DFT results

compound & method & remark & work of separation [J/m²] \\
\hline
P63/mmc Ti(10-11) on P-4m2 AlInP2(100) [zincblende (110)] & r2SCAN+rVV10 & this method failed a lab check: work of separation & 2.82 \\